r2SCAN predicts that the perfect screw dislocation in SiC (space group F-43m) (Burgers vector 1/2⟨110⟩, line along ⟨110⟩, lowest core structure found, dipole array with cores 15 Å apart) (remark: not checked against measurements) has a d_min(Si-C) at the core of 1.82 angstrom, a longest Si–C bond length in the core of 2.03 angstrom, a C-C bond length at the dislocation core of 1.72 angstrom and a Si-Si bond length at the dislocation core of 2.38 angstrom.